Computed values

crystal & case & method & remark & transition level above valence band of 4H-SiC (+2/+1) [eV] \\
\hline
a C dangling bond (backed by three Si, a C adatom over a second-layer C) with added H near the interface of SiO2 on the polar faces of 4H-SiC (model 2) & 0.4 Å into the amorphous SiO2 from interface 1, the Si face, (0001), of 4H-SiC against SiO2 & DFT (r2SCAN) & one site in one model; a metastable level in HSE06; a lower structure may be missing; the defect moves or rebonds away from this site; the same calculation in HSE06 missed its lab check & 1.01 \\